Computed values

- BaTaNO2 (space group P4/mmm): LDA elastic stiffness coefficient c44 128.5 GPa, Poisson's ratio (Hill) 0.233, isotropic aggregate V_P 6.672 km/s, transverse wave speed c_T in a polycrystalline solid 3.936 km/s, Debye temperature (elastic) 547.5 K
- MgZrPd2 (space group P6_3/mmc): EAM (force field) (remark: doubtful: it relaxed to a cell whose proportions differ from the given one's by over 8%) elastic stiffness coefficient c44 20.03 GPa, Poisson's ratio (Hill) 0.402, isotropic aggregate V_P 4.634 km/s, transverse wave speed c_T in a polycrystalline solid 1.879 km/s, Debye temperature (elastic) 236.8 K
- ordered GeS0.25Se0.25Te0.5 (space group R3m), R3m ordering, 30% unlike pairs: PET-MAD-S 1.6 (machine-learned potential) elastic stiffness coefficient c44 31.97 GPa, highest Γ-point phonon frequency of the simulation cell 247.2 cm⁻¹, E_rel (reference: R3m ordering, 20% unlike pairs) 0.118 meV atom⁻¹, Poisson's ratio (Hill) 0.209, isotropic aggregate V_P 3.333 km/s, transverse wave speed c_T in a polycrystalline solid 2.020 km/s
- ZnIn2GeAs4 (space group I-42m): SG4 elastic stiffness coefficient c44 39.68 GPa, Poisson's ratio (Hill) 0.292, isotropic aggregate V_P 4.283 km/s, transverse wave speed c_T in a polycrystalline solid 2.320 km/s, Debye temperature (elastic) 263.1 K
- CsBiSe2 (space group R3m): PET-MAD-S 1.6 (machine-learned potential) elastic stiffness coefficient c44 19.16 GPa, Poisson's ratio (Hill) 0.271, isotropic aggregate V_P 3.023 km/s, transverse wave speed c_T in a polycrystalline solid 1.695 km/s, Debye temperature (elastic) 172.8 K
- BaB2PbO6 (space group R-3): SevenNet-0 (machine-learned potential) elastic stiffness coefficient c44 26.35 GPa, Poisson's ratio (Hill) 0.324, isotropic aggregate V_P 4.600 km/s, transverse wave speed c_T in a polycrystalline solid 2.348 km/s, Debye temperature (elastic) 323.7 K
- Li2LaSi2 (space group P4/mmm): PET-OMAD-S (machine-learned potential) elastic stiffness coefficient c44 37.36 GPa, Poisson's ratio (Hill) 0.232, isotropic aggregate V_P 4.765 km/s, transverse wave speed c_T in a polycrystalline solid 2.816 km/s, Debye temperature (elastic) 345.0 K
- In5N2P2Sb (space group I-4m2): PET-OMat-S (machine-learned potential) elastic stiffness coefficient c44 31.56 GPa, Poisson's ratio (Hill) 0.334, theoretical Vickers hardness (H_v, empirical model) 3.768 GPa, isotropic aggregate V_P 4.244 km/s, transverse wave speed c_T in a polycrystalline solid 2.118 km/s, Debye temperature (elastic) 247.1 K
- La2NiIn4Ge2 (space group I4/mmm): MACE-MPA-0 (machine-learned potential) elastic stiffness coefficient c44 26.34 GPa, Poisson's ratio (Hill) 0.283, isotropic aggregate V_P 3.918 km/s, transverse wave speed c_T in a polycrystalline solid 2.155 km/s, Debye temperature (elastic) 246.3 K
- Lu2MnIr4As3 (space group P-4m2): SevenNet-l3i5 (machine-learned potential) (remark: not the ground state; doubtful: it relaxed to a cell whose proportions differ from the given one's by over 8%) elastic stiffness coefficient c44 30.13 GPa, Poisson's ratio (Hill) 0.387, isotropic aggregate V_P 3.872 km/s, transverse wave speed c_T in a polycrystalline solid 1.665 km/s, Debye temperature (elastic) 215.8 K
- Zr2Ni3Cu3 (space group R32): MACE-MPA-0 (machine-learned potential) elastic stiffness coefficient c44 45.56 GPa, Poisson's ratio (Hill) 0.398, isotropic aggregate V_P 4.853 km/s, transverse wave speed c_T in a polycrystalline solid 1.996 km/s, Debye temperature (elastic) 278.0 K
- Nb8CuNi3Ag12 (space group R-3m): PET-OMat-S (machine-learned potential) elastic stiffness coefficient c44 43.61 GPa, Poisson's ratio (Hill) 0.349, isotropic aggregate V_P 4.366 km/s, transverse wave speed c_T in a polycrystalline solid 2.101 km/s, Debye temperature (elastic) 273.6 K
- Ca2CdO3 (space group P-3m1): MACE-MPA-0 (machine-learned potential) elastic stiffness coefficient c44 49.01 GPa, Poisson's ratio (Hill) 0.281, isotropic aggregate V_P 6.202 km/s, transverse wave speed c_T in a polycrystalline solid 3.425 km/s, Debye temperature (elastic) 472.5 K
- Mn8Sn (space group I4/mmm): PET-OMat-S (machine-learned potential) elastic stiffness coefficient c44 122.5 GPa, Poisson's ratio (Hill) 0.326, isotropic aggregate V_P 5.903 km/s, transverse wave speed c_T in a polycrystalline solid 3.003 km/s, Debye temperature (elastic) 439.0 K
- RhCo7 (space group P-6m2): PET-OMat-S (machine-learned potential) elastic stiffness coefficient c44 79.26 GPa, Poisson's ratio (Hill) 0.253, isotropic aggregate V_P 5.354 km/s, transverse wave speed c_T in a polycrystalline solid 3.080 km/s, Debye temperature (elastic) 453.3 K
- NaLaTi2O6 (space group P4/mmm): MACE-MPA-0 (machine-learned potential) elastic stiffness coefficient c44 86.46 GPa, Poisson's ratio (Hill) 0.284, isotropic aggregate V_P 8.029 km/s, transverse wave speed c_T in a polycrystalline solid 4.411 km/s, Debye temperature (elastic) 640.1 K
- Fe3Pd5 (space group P4/mmm): PET-OMat-S (machine-learned potential) elastic stiffness coefficient c44 87.63 GPa, Poisson's ratio (Hill) 0.301, isotropic aggregate V_P 4.670 km/s, transverse wave speed c_T in a polycrystalline solid 2.492 km/s, Debye temperature (elastic) 342.2 K
- CoAgSn6 (space group R-3): PET-OMat-S (machine-learned potential) elastic stiffness coefficient c44 21.19 GPa, Poisson's ratio (Hill) 0.363, isotropic aggregate V_P 3.079 km/s, transverse wave speed c_T in a polycrystalline solid 1.428 km/s, Debye temperature (elastic) 164.3 K
- PdNiSn4 (space group P4/mmm): SevenNet-l3i5 (machine-learned potential) elastic stiffness coefficient c44 9.60 GPa, Poisson's ratio (Hill) 0.410, isotropic aggregate V_P 3.417 km/s, transverse wave speed c_T in a polycrystalline solid 1.337 km/s, Debye temperature (elastic) 160.6 K
- Hf2Mn3Ru (space group R-3m): PET-OMat-S (machine-learned potential) elastic stiffness coefficient c44 52.43 GPa, Poisson's ratio (Hill) 0.376, isotropic aggregate V_P 4.274 km/s, transverse wave speed c_T in a polycrystalline solid 1.905 km/s, Debye temperature (elastic) 260.3 K
- ordered AlP0.4As0.4Sb0.2 (space group R3m): PET-OMAD-S (machine-learned potential) elastic stiffness coefficient c44 30.91 GPa, Poisson's ratio (Hill) 0.287, theoretical Vickers hardness (H_v, empirical model) 5.108 GPa, isotropic aggregate V_P 5.787 km/s, transverse wave speed c_T in a polycrystalline solid 3.160 km/s, Debye temperature (elastic) 369.1 K
- TiP (space group Fm-3m): BLYP elastic stiffness coefficient c44 55.16 GPa, Poisson's ratio (Hill) 0.243, isotropic aggregate V_P 7.339 km/s, transverse wave speed c_T in a polycrystalline solid 4.276 km/s, Debye temperature (elastic) 555.7 K
- CdInSbSe (space group R3m): GGA-PBEsol elastic stiffness coefficient c44 15.67 GPa, Poisson's ratio (Hill) 0.325, isotropic aggregate V_P 3.516 km/s, transverse wave speed c_T in a polycrystalline solid 1.789 km/s, Debye temperature (elastic) 188.9 K
- CoAg2Cu (space group P4/mmm): EAM (force field) elastic stiffness coefficient c44 65.21 GPa, Poisson's ratio (Hill) 0.355, isotropic aggregate V_P 4.470 km/s, transverse wave speed c_T in a polycrystalline solid 2.117 km/s, Debye temperature (elastic) 290.3 K